First-principles data

crystal	symmetry	case	method	result
Pd3Te2	Cmcm	Cd substituting for Pd (9-fold site), 8.33% Cd	TM	density of states within about 0.4 eV of the Fermi level 0.498 states/eV per atom
Sr₂Ca₄La (112̄0)	P3m1	3.9 Å thick	WC	density of states within about 0.2 eV of the Fermi level 1.381 states/eV per atom
ordered In₀.₈₇₅Ga₀.₁₂₅As₀.₈₇₅Sb₀.₁₂₅	Cm	Cd_In (site 1 of 5), substituted fraction x = 1/14	r2SCAN	substitution energy 0.8 eV
ringwoodite (Mg₂SiO₄)	-	Sb_Mg, substituted fraction x = 1/16	r2SCANh	calculated gap between filled and empty levels 1.921 eV; net spin moment of the cell 1 μB; largest spin moment on one atom 0.193 μB